Relaxed structures from a DFT study of interstitial H in amorphous In-La oxide (In:La = 5:1)

They can include metastable forms and reference structures, such as a clean host or a free molecule. Learned potentials proposed many of the starting structures, and made any amorphous part.

A periodic cell (HIn50La10O90, charge +1), relaxed in HSE06:
151
Lattice="12.749 0 0 0 12.749 0 0 0 12.749" pbc="T T T"
In 8.676 0.548 0.104
O 0.248 6.647 0.06
In 0.339 9.037 0.064
La 6.118 10.262 0.242
In 3.618 3.693 0.287
In 9.638 3.932 0.379
In 7.749 6.846 0.411
O 2.971 6.122 0.515
O 11.086 8.521 0.76
In 5.476 0.558 0.927
O 7.171 1.804 1.055
O 5.796 6.688 1.107
O 8.015 8.905 1.132
O 12.553 3.227 1.215
In 1.03 4.996 1.229
In 11.771 12.197 1.186
O 9.456 5.942 1.388
O 9.576 11.912 1.354
O 1.051 0.198 1.547
In 3.63 7.853 1.714
La 2.703 11.404 1.718
O 5.133 3.785 1.805
O 1.758 8.933 1.81
O 9.567 2.796 2.063
O 2.386 3.299 2.054
O 6.524 11.88 2.294
In 10.01 9.156 2.397
O 4.091 0.655 2.477
O 4.847 9.487 2.538
In 0.799 1.938 2.636
O 11.821 10.428 2.681
In 7.607 2.564 2.882
In 5.749 5.5 2.911
O 0.692 5.968 3.008
O 11.702 0.518 3.15
In 6.791 8.899 3.191
In 8.44 11.972 3.22
In 4.042 2.709 3.296
In 9.176 5.9 3.515
O 4.228 6.914 3.482
La 0.324 8.205 3.496
O 7.284 6.949 3.593
O 8.577 9.97 3.611
O 10.637 7.62 3.661
In 10.648 2.255 3.849
O 7.406 4.357 3.838
O 8.764 1.132 4.001
In 5.407 12.569 4.023
O 5.897 1.905 4.136
O 12.707 2.809 4.293
O 10.494 4.408 4.255
O 3.667 11.449 4.409
In 11.906 11.565 4.443
In 12.611 4.846 4.492
O 4.59 4.451 4.605
O 2.726 1.826 4.777
O 2.268 8.284 4.936
In 4.026 9.442 4.878
O 7.138 12.004 5.107
In 3.361 6.194 5.178
O 6.047 9.091 5.208
O 12.109 9.457 5.484
O 0.91 11.565 5.624
O 10.236 11.871 5.606
In 6.199 3.424 5.654
O 1.774 4.954 5.709
O 9.127 6.45 5.66
In 2.534 0.008 5.781
In 10.611 7.935 5.82
O 12.025 6.194 5.986
In 8.681 0.567 6.133
O 10.314 2.042 6.105
In 2.559 3.12 6.408
La 7.114 7.129 6.389
In 7.41 10.465 6.459
La 9.973 4.548 6.597
O 8.879 9.038 6.557
In 1.154 9.59 6.634
O 7.084 1.77 6.876
O 7.552 4.493 6.874
O 4.452 6.535 7.012
O 3.252 9.674 7.01
O 4.137 12.622 7.048
O 4.607 3.048 7.07
O 1.26 1.62 7.369
In 0.675 5.606 7.541
In 11.83 1.866 7.569
La 10.744 10.813 7.604
O 12.035 3.983 7.675
O 1.411 7.642 7.756
O 8.393 11.917 7.834
O 11.197 8.207 7.854
O 6.127 9.903 7.955
In 5.283 1.26 8.133
O 2.17 4.175 8.311
In 3.406 7.801 8.29
In 7.914 2.972 8.431
In 4.267 10.941 8.372
O 0.253 10.256 8.534
O 7.678 7.368 8.698
O 11.543 0.192 8.828
O 9.924 2.705 8.902
La 4.427 4.548 9.066
O 9.688 5.58 9.082
H 8.652 10.211 9.099
In 9.751 7.706 9.201
In 1.727 2.37 9.332
In 0.038 8.263 9.316
O 9.478 9.83 9.413
O 3.847 2.089 9.531
O 6.742 4.264 9.571
O 0.114 5.995 9.614
O 4.297 9.095 9.647
O 5.31 12.331 9.56
O 6.969 1.567 9.652
In 11.324 4.429 9.746
In 6.423 8.754 9.684
O 2.782 11.441 9.953
In 7.377 12.223 10.014
O 12.451 2.687 10.12
O 3.342 6.449 10.058
In 7.874 5.82 10.302
In 10.471 1.247 10.41
La 0.436 11.825 10.556
O 11.255 8.268 10.731
O 7.247 10.179 10.912
In 3.768 0.373 10.951
O 1.699 1.091 11.026
O 1.395 8.395 10.982
O 9.296 12.307 10.954
O 6.376 7.166 11.064
In 1.563 6.158 11.194
In 3.046 9.747 11.235
O 4.762 4.501 11.483
O 9.017 7.333 11.479
La 6.588 2.916 11.643
O 9.178 2.276 11.81
O 10.989 4.75 11.797
La 9.694 9.91 11.815
O 1.713 4.088 12
In 4.651 6.564 11.959
O 11.753 0.745 12.12
In 0.321 2.382 12.141
O 7.851 4.833 12.229
O 6.835 12.503 12.187
O 4.465 1.832 12.347
O 11.819 10.787 12.263
In 10.913 6.751 12.361
O 4.26 8.684 12.549
O 1.653 10.705 12.453
O 4.223 11.734 12.688

A periodic cell (HIn50La10O90, charge +1), relaxed in r2SCAN:
151
Lattice="12.749 0 0 0 12.749 0 0 0 12.749" pbc="T T T"
In 8.719 0.449 0.132
O 0.368 6.569 0.084
La 6.164 10.227 0.235
In 3.681 3.685 0.303
In 9.694 3.916 0.435
In 7.832 6.861 0.453
O 3.074 6.059 0.568
In 5.515 0.5 0.969
O 7.232 1.719 1.099
O 8.09 8.947 1.142
O 5.866 6.73 1.169
O 11.38 8.349 1.153
In 11.827 12.259 1.24
O 12.588 3.238 1.296
In 1.106 4.984 1.278
O 9.516 5.919 1.472
O 9.588 11.814 1.499
O 1.105 0.255 1.561
In 3.644 7.854 1.731
O 5.231 3.74 1.827
O 1.809 8.955 1.81
La 2.706 11.386 1.75
O 9.581 2.808 2.137
O 2.435 3.329 2.094
In 10.009 9.541 2.139
O 6.539 11.829 2.385
O 4.107 0.635 2.506
O 4.827 9.509 2.58
In 0.861 1.945 2.738
O 11.888 10.524 2.728
In 7.598 2.553 2.904
In 5.741 5.496 2.925
O 0.675 6.001 3.034
O 11.741 0.55 3.21
In 6.777 8.919 3.206
In 4.072 2.689 3.319
La 0.256 8.271 3.353
In 8.431 11.97 3.39
O 4.265 6.944 3.517
In 9.109 5.818 3.556
O 7.27 6.957 3.666
O 10.266 7.869 3.725
O 8.603 9.916 3.675
In 10.665 2.264 3.906
O 7.413 4.355 3.891
H 9.484 8.388 4.029
O 8.761 1.172 4.08
In 5.372 12.533 4.098
O 5.904 1.878 4.178
O 10.518 4.428 4.298
O 12.73 2.798 4.401
O 3.587 11.445 4.437
In 12.651 4.838 4.518
In 11.884 11.587 4.531
O 4.583 4.46 4.621
O 2.69 1.822 4.765
O 2.233 8.275 4.923
In 4.008 9.432 4.893
In 3.3 6.242 5.172
O 6.06 9.099 5.24
O 7.122 11.993 5.192
O 12.131 9.427 5.448
O 10.111 11.795 5.573
In 6.191 3.404 5.675
O 1.771 4.952 5.733
O 9.15 6.469 5.717
O 0.837 11.6 5.778
In 2.494 0.023 5.853
In 10.742 7.891 5.911
O 12.057 6.205 5.981
In 8.69 0.593 6.194
O 10.356 2.03 6.167
La 6.966 6.975 6.298
In 2.58 3.128 6.428
In 7.465 10.42 6.513
La 9.978 4.55 6.651
O 8.95 8.955 6.728
In 1.127 9.566 6.683
O 7.1 1.803 6.911
O 7.498 4.532 6.902
O 4.445 6.543 6.999
O 3.247 9.671 7.026
O 4.186 12.632 7.02
O 4.615 3.026 7.086
O 1.326 1.621 7.422
In 11.907 1.902 7.613
In 0.714 5.634 7.581
O 12.071 4.022 7.688
O 1.422 7.651 7.8
La 10.703 10.886 7.76
O 11.324 8.123 7.911
O 8.402 11.968 7.862
O 6.138 9.947 7.98
In 5.318 1.245 8.171
O 2.224 4.208 8.342
In 3.418 7.805 8.337
In 4.271 10.955 8.376
In 7.927 2.99 8.48
O 7.455 7.252 8.639
O 0.242 10.251 8.615
In 9.465 7.86 8.695
O 11.543 0.239 8.866
O 9.947 2.81 8.954
O 9.721 5.717 9.03
La 4.536 4.559 9.07
In 1.783 2.431 9.414
In 0.028 8.247 9.435
O 9.623 9.772 9.433
O 3.907 2.109 9.581
O 5.347 12.321 9.581
O 7.025 1.543 9.684
O 6.843 4.301 9.659
O 0.164 5.998 9.667
In 6.433 8.768 9.688
O 4.332 9.113 9.672
In 11.339 4.503 9.774
In 7.457 12.142 9.938
O 2.793 11.467 9.954
O 12.468 2.716 10.141
O 3.464 6.425 10.07
In 8.017 5.866 10.375
In 10.494 1.316 10.453
La 0.435 11.839 10.605
O 7.264 10.177 10.917
In 3.804 0.372 10.98
O 1.577 8.337 10.961
O 9.351 12.32 10.952
O 1.725 1.097 11.069
O 11.606 8.392 11.148
In 1.667 6.134 11.212
O 6.522 7.238 11.184
In 3.103 9.785 11.269
O 4.847 4.504 11.514
O 9.167 7.329 11.569
La 9.718 9.859 11.628
La 6.657 2.891 11.694
O 11.026 4.744 11.835
O 9.196 2.25 11.888
O 1.793 4.04 11.982
In 4.752 6.568 11.987
O 11.756 0.792 12.176
In 0.351 2.405 12.195
O 6.865 12.444 12.217
O 7.91 4.835 12.293
O 4.515 1.808 12.396
O 1.632 10.709 12.439
O 11.764 10.835 12.404
In 11.016 6.746 12.497
O 4.298 8.66 12.57
In 0.324 9.024 12.71
O 4.229 11.69 12.688

A periodic cell (HIn50La10O90, charge +1), relaxed in HSE06:
151
Lattice="12.749 0 0 0 12.749 0 0 0 12.749" pbc="T T T"
In 8.694 0.447 0.127
O 0.368 6.55 0.07
In 3.68 3.684 0.301
La 6.167 10.243 0.263
In 9.682 3.922 0.436
In 7.852 6.862 0.443
O 3.083 6.086 0.549
In 5.507 0.529 0.961
O 7.225 1.746 1.093
O 8.127 8.957 1.106
O 12.597 3.244 1.243
O 5.908 6.699 1.151
O 11.407 8.334 1.164
In 11.809 12.247 1.242
In 1.112 4.989 1.273
O 9.497 5.915 1.485
O 9.582 11.841 1.486
O 1.087 0.217 1.587
In 3.663 7.867 1.727
La 2.715 11.39 1.733
O 5.187 3.74 1.832
O 1.842 8.976 1.828
O 2.422 3.315 2.09
In 10.015 9.507 2.139
O 9.586 2.838 2.153
O 6.545 11.87 2.367
O 4.113 0.642 2.508
O 4.901 9.488 2.532
In 0.824 1.953 2.671
O 11.852 10.519 2.745
In 7.617 2.538 2.908
In 5.746 5.478 2.908
O 0.653 6.003 3.022
O 11.725 0.548 3.207
In 6.779 8.895 3.24
In 4.061 2.69 3.326
La 0.299 8.28 3.352
In 8.422 11.962 3.354
O 4.25 6.877 3.461
In 9.103 5.805 3.563
O 8.596 9.919 3.641
O 7.267 6.945 3.692
O 10.257 7.866 3.734
In 10.667 2.268 3.912
O 7.41 4.349 3.854
H 9.481 8.382 4.04
O 8.775 1.144 4.071
In 5.401 12.543 4.071
O 5.915 1.88 4.17
O 12.73 2.818 4.331
O 10.515 4.431 4.318
In 12.655 4.845 4.515
O 3.65 11.442 4.452
In 11.894 11.593 4.533
O 4.597 4.443 4.632
O 2.737 1.826 4.814
O 2.293 8.257 4.913
In 4.01 9.453 4.983
In 3.321 6.235 5.158
O 7.139 11.968 5.179
O 6.048 9.077 5.265
O 12.181 9.388 5.432
O 10.182 11.815 5.643
In 6.185 3.385 5.68
O 1.784 4.954 5.732
O 9.162 6.479 5.736
O 0.875 11.585 5.734
In 2.518 0.015 5.831
In 10.765 7.889 5.907
O 12.059 6.188 5.989
In 8.696 0.581 6.185
O 10.35 2.039 6.17
La 6.973 6.947 6.296
In 2.591 3.136 6.443
In 7.458 10.424 6.54
La 9.984 4.557 6.65
O 8.959 8.978 6.711
In 1.109 9.582 6.718
O 7.1 1.784 6.913
O 7.519 4.506 6.87
O 4.445 6.567 6.981
O 4.627 3.033 7.109
O 3.218 9.687 7.052
O 4.135 12.636 7.079
O 1.286 1.656 7.421
In 11.877 1.917 7.638
In 0.713 5.628 7.583
O 12.05 4.033 7.707
O 1.416 7.652 7.808
La 10.681 10.904 7.803
O 11.316 8.131 7.908
O 8.397 11.973 7.862
O 6.129 9.993 8.005
In 5.305 1.248 8.18
O 2.221 4.207 8.341
In 3.409 7.784 8.335
In 4.254 10.96 8.408
In 7.918 2.984 8.471
O 7.445 7.282 8.617
O 0.223 10.252 8.629
In 9.448 7.866 8.651
O 11.537 0.252 8.887
O 9.929 2.806 8.971
O 9.71 5.734 9.03
La 4.514 4.532 9.109
In 1.767 2.418 9.387
In 0.012 8.241 9.437
O 9.597 9.748 9.438
O 3.884 2.109 9.577
O 6.841 4.307 9.638
O 5.334 12.338 9.594
O 7.01 1.553 9.685
O 0.163 6.001 9.665
In 6.423 8.779 9.69
O 4.318 9.096 9.656
In 11.326 4.519 9.776
O 2.798 11.454 9.992
In 7.434 12.146 9.953
O 12.47 2.744 10.135
O 3.458 6.414 10.07
In 8.011 5.873 10.361
In 10.484 1.307 10.467
La 0.442 11.844 10.636
O 7.243 10.18 10.926
In 3.798 0.378 10.984
O 1.719 1.101 11.05
O 1.562 8.331 10.96
O 9.326 12.321 10.95
O 6.514 7.223 11.148
In 1.669 6.136 11.21
O 11.604 8.395 11.154
In 3.096 9.753 11.267
O 4.856 4.5 11.523
O 9.17 7.326 11.578
La 9.701 9.846 11.619
La 6.669 2.905 11.684
O 10.998 4.757 11.83
O 9.206 2.237 11.91
O 1.806 4.05 11.994
In 4.77 6.562 11.996
O 11.784 0.785 12.157
In 0.35 2.422 12.155
O 6.853 12.45 12.228
O 7.923 4.832 12.267
O 4.522 1.819 12.379
O 1.634 10.687 12.439
O 11.756 10.831 12.408
In 11.023 6.749 12.492
O 4.319 8.666 12.561
In 0.311 9.028 12.701
O 4.23 11.712 12.713

A periodic cell (HIn50La10O90, charge +1), relaxed in r2SCAN:
151
Lattice="12.749 0 0 0 12.749 0 0 0 12.749" pbc="T T T"
In 8.7 0.541 0.089
O 0.282 6.6 0.12
In 0.348 9.035 0.064
La 6.144 10.252 0.232
In 3.639 3.693 0.29
In 9.63 3.932 0.38
In 7.742 6.854 0.39
O 2.998 6.083 0.492
O 11.138 8.505 0.807
In 5.483 0.533 0.906
O 7.176 1.786 1.038
O 5.778 6.708 1.117
O 8.014 8.893 1.163
In 11.768 12.201 1.235
O 12.543 3.184 1.313
In 1.021 4.942 1.279
O 9.459 5.94 1.377
O 9.568 11.89 1.372
O 1.053 0.232 1.541
In 3.626 7.845 1.695
La 2.692 11.402 1.724
O 5.182 3.771 1.797
O 1.763 8.938 1.802
O 9.551 2.779 2.051
O 2.396 3.306 2.072
O 6.512 11.854 2.291
In 9.973 9.194 2.356
O 4.079 0.645 2.451
O 4.8 9.51 2.555
O 11.807 10.442 2.705
In 0.844 1.907 2.762
In 7.567 2.579 2.858
In 5.734 5.515 2.913
O 0.75 5.96 3.049
O 11.713 0.511 3.211
In 6.773 8.903 3.177
In 8.435 11.969 3.248
In 4.046 2.703 3.287
In 9.146 5.895 3.502
O 4.231 6.973 3.506
La 0.276 8.196 3.456
O 7.259 6.946 3.594
O 10.591 7.616 3.61
O 8.568 9.955 3.662
In 10.634 2.266 3.839
O 7.395 4.357 3.864
O 8.732 1.162 3.98
In 5.36 12.551 4.023
O 5.871 1.898 4.138
O 10.473 4.415 4.244
O 12.688 2.798 4.398
O 3.59 11.439 4.383
In 12.59 4.848 4.504
In 11.837 11.53 4.515
O 4.556 4.468 4.579
O 2.64 1.803 4.705
In 4.002 9.415 4.815
O 2.215 8.273 4.945
O 7.098 12.02 5.097
In 3.311 6.208 5.163
O 6.038 9.101 5.191
O 12.068 9.43 5.485
In 6.181 3.457 5.638
O 10.087 11.86 5.567
O 1.754 4.947 5.713
O 9.083 6.473 5.651
In 10.522 7.985 5.725
O 0.859 11.553 5.685
In 2.494 12.746 5.794
O 12.002 6.219 5.965
In 8.612 0.63 6.083
O 10.281 2.068 6.099
In 2.528 3.1 6.384
La 7.044 7.106 6.411
In 7.403 10.456 6.418
La 9.964 4.596 6.619
O 8.925 9.08 6.626
In 1.138 9.565 6.62
O 7.052 1.828 6.846
O 7.509 4.551 6.89
O 4.573 3.029 7.028
O 4.458 6.517 6.996
O 3.245 9.66 6.996
O 4.172 12.611 6.979
O 1.271 1.587 7.362
In 11.845 1.89 7.507
In 0.684 5.617 7.535
O 12.055 3.997 7.675
O 1.441 7.63 7.784
O 11.29 7.954 7.825
H 11.705 8.843 7.801
La 10.47 11.026 7.783
O 8.269 12.03 7.816
O 6.112 9.847 7.891
In 5.286 1.247 8.111
O 2.167 4.157 8.307
In 3.457 7.814 8.298
In 4.277 10.93 8.337
In 7.911 2.98 8.422
O 0.063 10.071 8.49
O 7.69 7.342 8.69
O 11.541 0.254 8.819
O 9.929 2.774 8.889
La 4.439 4.544 9.027
O 9.758 5.658 9.079
In 9.764 7.788 9.286
In 1.711 2.373 9.358
O 3.843 2.071 9.518
In 0.2 8.16 9.477
O 9.602 9.824 9.475
O 5.313 12.305 9.54
O 6.963 1.556 9.621
O 6.755 4.277 9.573
O 0.207 5.949 9.663
In 6.507 8.792 9.657
O 4.348 9.113 9.666
In 11.355 4.451 9.766
O 2.736 11.432 9.888
O 3.384 6.444 10.047
In 7.414 12.18 9.953
O 12.441 2.679 10.168
In 7.912 5.823 10.294
In 10.494 1.329 10.415
La 0.4 11.822 10.576
O 11.393 8.2 10.82
In 3.764 0.361 10.926
O 7.249 10.203 10.932
O 9.337 12.346 10.905
O 1.689 1.065 11.042
O 6.449 7.216 11.106
O 1.531 8.353 11.087
In 1.647 6.098 11.283
In 3.114 9.813 11.259
O 4.769 4.502 11.465
O 9.07 7.334 11.481
La 6.586 2.894 11.627
La 9.712 9.938 11.742
O 9.159 2.299 11.794
O 11.026 4.724 11.825
In 4.689 6.58 11.925
O 1.72 4.023 12.026
O 11.72 0.743 12.158
In 0.33 2.341 12.221
O 7.843 4.84 12.226
O 6.848 12.513 12.155
O 4.454 1.818 12.343
O 11.831 10.803 12.288
In 10.944 6.728 12.424
O 1.646 10.733 12.435
O 4.283 8.676 12.558
O 4.216 11.697 12.626

A periodic cell (HIn50La10O90, charge +1), relaxed in HSE06:
151
Lattice="12.749 0 0 0 12.749 0 0 0 12.749" pbc="T T T"
In 8.673 0.537 0.076
O 0.274 6.591 0.104
In 0.351 9.038 0.082
La 6.145 10.265 0.244
In 3.638 3.686 0.289
In 9.618 3.94 0.381
In 7.752 6.853 0.386
O 2.997 6.113 0.473
O 11.127 8.507 0.779
In 5.478 0.553 0.901
O 7.171 1.801 1.035
O 5.805 6.678 1.102
O 8.003 8.889 1.16
In 11.757 12.19 1.238
O 12.551 3.188 1.258
In 1.021 4.948 1.269
O 9.441 5.939 1.384
O 9.565 11.925 1.356
O 1.042 0.189 1.576
In 3.627 7.85 1.698
La 2.706 11.406 1.719
O 5.141 3.769 1.806
O 1.76 8.939 1.811
O 9.552 2.818 2.071
O 2.386 3.289 2.066
O 6.516 11.874 2.276
In 9.983 9.167 2.353
O 4.087 0.649 2.451
O 4.825 9.477 2.576
In 0.809 1.914 2.693
O 11.783 10.435 2.715
In 7.583 2.567 2.861
In 5.737 5.497 2.902
O 0.706 5.955 3.029
O 11.693 0.505 3.203
In 6.786 8.885 3.194
In 8.429 11.964 3.214
In 4.037 2.701 3.297
In 9.146 5.883 3.506
O 4.197 6.887 3.452
La 0.302 8.19 3.48
O 7.257 6.935 3.609
O 10.6 7.614 3.613
O 8.573 9.963 3.619
In 10.635 2.265 3.845
O 7.388 4.348 3.836
O 8.744 1.138 3.972
In 5.39 12.564 4.003
O 5.882 1.898 4.13
O 12.691 2.809 4.325
O 10.474 4.413 4.263
O 3.648 11.448 4.397
In 12.595 4.845 4.503
In 11.848 11.529 4.513
O 4.572 4.446 4.598
O 2.688 1.808 4.756
O 2.26 8.271 4.937
In 4.017 9.436 4.854
O 7.114 12 5.088
In 3.342 6.196 5.165
O 6.039 9.082 5.21
O 12.104 9.4 5.467
In 6.186 3.442 5.642
O 9.102 6.472 5.649
O 0.892 11.538 5.645
O 10.153 11.876 5.629
O 1.772 4.946 5.714
In 10.527 7.992 5.72
In 2.515 12.738 5.772
O 12.016 6.2 5.969
In 8.623 0.617 6.074
O 10.284 2.07 6.105
In 2.55 3.106 6.402
La 7.076 7.11 6.406
In 7.397 10.462 6.443
La 9.973 4.596 6.613
O 8.901 9.072 6.589
In 1.137 9.57 6.631
O 7.056 1.808 6.847
O 7.54 4.521 6.868
O 4.462 6.536 6.992
O 3.232 9.67 7.013
O 4.119 12.621 7.038
O 4.592 3.04 7.057
O 1.235 1.626 7.367
In 11.822 1.906 7.539
In 0.689 5.61 7.533
O 12.037 4.009 7.693
O 1.439 7.627 7.791
O 11.269 7.969 7.811
H 11.69 8.852 7.808
La 10.467 11.057 7.824
O 8.275 12.031 7.814
O 6.108 9.898 7.923
In 5.276 1.252 8.122
O 2.171 4.16 8.308
In 3.451 7.804 8.296
In 7.904 2.974 8.414
In 4.259 10.936 8.362
O 0.05 10.06 8.481
O 7.683 7.363 8.687
O 11.54 0.264 8.843
O 9.915 2.764 8.904
La 4.426 4.533 9.058
O 9.744 5.663 9.087
In 1.707 2.368 9.336
In 9.755 7.786 9.273
O 3.828 2.075 9.519
In 0.189 8.156 9.471
O 9.591 9.815 9.474
O 6.954 1.563 9.624
O 6.753 4.279 9.559
O 5.303 12.319 9.551
O 0.21 5.952 9.659
In 6.496 8.8 9.661
O 4.331 9.105 9.659
In 11.346 4.467 9.764
O 2.743 11.427 9.929
In 7.396 12.183 9.961
O 3.38 6.442 10.054
O 12.444 2.704 10.156
In 7.898 5.832 10.283
In 10.487 1.323 10.428
La 0.416 11.836 10.619
O 11.369 8.182 10.79
In 3.765 0.368 10.93
O 7.238 10.202 10.941
O 9.317 12.349 10.901
O 1.69 1.079 11.03
O 6.428 7.205 11.075
O 1.503 8.363 11.088
In 1.648 6.109 11.282
In 3.105 9.789 11.263
O 4.774 4.497 11.474
O 9.056 7.34 11.484
La 6.595 2.907 11.617
La 9.713 9.924 11.723
O 9.172 2.287 11.816
O 10.995 4.737 11.816
In 4.698 6.572 11.939
O 1.731 4.041 12.036
O 11.757 0.736 12.135
In 0.326 2.366 12.175
O 7.852 4.838 12.204
O 6.836 12.512 12.161
O 4.466 1.827 12.329
O 11.834 10.797 12.293
In 10.941 6.734 12.4
O 1.656 10.721 12.448
O 4.293 8.689 12.567
O 4.219 11.717 12.653

A periodic cell (HIn50La10O90, charge -1), relaxed in r2SCAN:
151
Lattice="12.749 0 0 0 12.749 0 0 0 12.749" pbc="T T T"
In 8.709 0.528 0.139
O 0.342 6.587 0.09
La 6.155 10.22 0.218
In 3.625 3.689 0.272
In 9.689 3.958 0.439
In 7.87 6.863 0.416
O 3.057 6.078 0.506
In 5.51 0.515 0.965
O 5.87 6.804 1.018
O 11.307 8.457 1.024
O 7.201 1.738 1.163
O 8.088 8.942 1.192
In 11.773 12.252 1.246
O 12.525 3.243 1.274
In 1.057 4.971 1.264
O 9.658 6.004 1.356
O 9.58 11.925 1.477
O 1.055 0.237 1.559
In 3.69 7.792 1.741
La 2.676 11.386 1.72
O 5.096 3.716 1.823
O 1.853 8.939 1.75
H 7.593 4.579 1.889
O 2.355 3.294 2.038
O 9.597 2.754 2.09
In 10.033 9.344 2.37
O 6.486 11.778 2.359
O 4.058 0.599 2.465
O 4.827 9.418 2.649
In 5.96 5.453 2.677
O 11.881 10.53 2.732
In 0.804 1.935 2.754
In 7.581 2.784 2.9
O 0.731 5.979 3.039
O 11.726 0.559 3.234
In 6.849 8.957 3.201
In 3.979 2.657 3.295
In 8.394 12.055 3.295
O 4.387 6.656 3.412
La 0.333 8.258 3.352
In 9.312 6.075 3.471
O 7.398 6.971 3.489
O 10.634 7.745 3.671
O 8.613 10.027 3.715
In 10.611 2.274 3.894
O 8.677 1.248 4.071
O 5.827 1.855 4.141
In 5.344 12.536 4.068
O 10.407 4.473 4.24
O 7.069 4.382 4.253
O 12.634 2.863 4.369
In 12.555 4.9 4.51
O 3.579 11.441 4.456
In 11.887 11.588 4.54
O 2.519 1.763 4.669
O 2.383 8.159 4.775
O 4.12 4.157 4.875
In 4.043 9.434 4.889
In 3.255 6.162 5.056
O 6.094 9.018 5.239
O 7.105 11.997 5.156
O 12.224 9.456 5.404
O 10.164 11.88 5.631
In 6.068 3.291 5.736
O 1.631 5.017 5.73
O 9.092 6.556 5.717
In 10.692 8.004 5.784
O 0.804 11.656 5.845
In 2.464 0.062 5.871
O 11.933 6.216 6.007
La 6.862 6.715 6.114
In 8.657 0.6 6.17
O 10.305 2.083 6.154
In 2.623 3.213 6.293
In 7.454 10.399 6.446
La 9.92 4.603 6.627
O 9.083 9.154 6.712
In 1.074 9.66 6.765
O 7.058 1.753 6.945
O 4.398 6.495 6.936
O 7.487 4.486 6.975
O 3.206 9.673 6.981
O 4.141 12.644 7.048
O 4.596 2.953 7.199
O 1.323 1.671 7.354
In 11.895 1.926 7.555
In 0.662 5.653 7.554
O 12.017 4.037 7.677
O 1.385 7.689 7.769
O 11.323 8.209 7.836
La 10.637 10.932 7.807
O 8.375 11.996 7.864
O 6.125 10.065 7.952
In 5.3 1.215 8.239
O 2.212 4.225 8.287
In 3.395 7.776 8.266
In 4.231 10.963 8.366
In 7.896 2.975 8.496
O 7.43 7.302 8.451
In 9.437 7.914 8.562
O 0.224 10.293 8.662
O 11.537 0.297 8.85
O 9.914 2.839 8.969
O 9.72 5.778 8.985
La 4.5 4.54 9.08
In 1.761 2.438 9.348
In 12.733 8.255 9.406
O 9.579 9.758 9.476
O 3.863 2.105 9.622
O 0.14 6.018 9.646
In 6.433 8.796 9.582
O 4.302 9.101 9.6
O 5.317 12.306 9.62
O 6.995 1.549 9.733
O 6.808 4.304 9.665
In 11.307 4.514 9.744
O 2.768 11.473 9.941
O 3.419 6.431 10.032
In 7.443 12.139 9.95
O 12.468 2.744 10.111
In 7.995 5.916 10.273
In 10.468 1.344 10.44
La 0.402 11.877 10.612
O 1.553 8.345 10.94
O 7.214 10.169 10.903
O 9.337 12.347 10.944
In 3.765 0.379 10.998
O 6.465 7.233 11.007
O 1.694 1.121 11.056
O 11.599 8.412 11.122
In 1.637 6.158 11.208
In 3.089 9.78 11.231
O 4.821 4.518 11.512
O 9.13 7.384 11.525
La 6.655 2.95 11.727
La 9.717 9.863 11.693
O 11.033 4.747 11.801
O 9.162 2.305 11.871
In 4.725 6.609 11.904
O 1.749 4.066 11.965
O 11.715 0.826 12.164
In 0.31 2.433 12.167
O 7.961 4.9 12.183
O 6.876 12.447 12.237
O 4.505 1.819 12.39
In 11.001 6.768 12.443
O 1.633 10.723 12.411
O 11.779 10.886 12.35
O 4.285 8.687 12.546
In 0.318 9.047 12.69
O 4.222 11.695 12.679
